Simulation summary

[SevenNet-0 (machine-learned potential)] NpP [Fm-3m]: bulk modulus B = 71 GPa